Computed values

PBEsol+U predicts that SrMnF6 (R-3m) has a net moment of 0.38 μB per atom.
DFT-HSE06 predicts that CsRbGd2Se4 (P2/m) has a net moment of 1.75 μB per atom.
DFT-r2SCAN predicts that a Co2Pt3Cu(101) slab (P4/mmm, tetragonal) (thickness t = 7.8 Å) has a net moment of 0.88 μB per atom.
DFT-r2SCAN gives NpRh3 (R-3m, rhombohedral) a net moment of 0.51 μB per atom.
r2SCAN+SOC predicts that Mg2MnI6 (P-31m) has a net moment of 0.56 μB per atom.
r2SCAN+D3(BJ)-ATM predicts that an Al2VO5(010) slab (Cmcm, orthorhombic) (thickness t = 9.3 Å) has a net moment of 0.12 μB per atom.
HISS predicts that a double perovskite strontium cobalt tungstate(100) slab (I4/m, tetragonal) (thickness t = 5.5 Å) (remark: not the ground state) has a net moment of 0.30 μB per atom.
DFT-r2SCAN predicts that a Sc2CoIn(110) slab (P4/mmm, tetragonal) (thickness t = 4.5 Å) has a net moment of 0.04 μB per atom.
HISS predicts that a Co3Al4(11-20) slab (R3m, rhombohedral) (thickness t = 5.4 Å) has a net moment of 0.75 μB per atom.
DFT-r2SCAN gives a thin film exposing the (001) face of CaCrO3 (roughly 8 Å in thickness, outermost O sites occupied by S) a net moment of 0.53 μB per atom.
vdW-DF predicts that a Sc2Fe2CSn2(010) slab (C2/m, monoclinic) (thickness t = 5.1 Å) has a net moment of 0.42 μB per atom.
v2-sregTM predicts that GdAg2 (I4/mmm, tetragonal) has a net moment of 2.41 μB per atom.
HSE12s predicts that GdGa2 (P6/mmm, hexagonal) has a net moment of 2.42 μB per atom.
DFT-r2SCAN predicts that the (11-20) surface of BaIr (R-3m) (6.5 Å film) has a net moment of 0.17 μB per atom.
DFT-PBEsol gives Cs2CuMnI6 (I4/mmm, tetragonal) a net moment of 0.40 μB per atom.
DFT-PBEsol predicts that Ca2NiO4 (Fd-3m, cubic) has a net moment of 0.57 μB per atom.